compound  space group  functional  remark  result
ordered In0.75Al0.25P0.5Sb0.5  Cm, #8  GGA-PBEsol  -  Debye temperature ΘD from the average sound velocity 256.3 K
niobium titanium carbide NbTiC  Pmmn, #59  r2SCAN+rVV10  doubtful: it includes the strain energy of another functional's geometry  formation enthalpy -0.63 eV atom⁻¹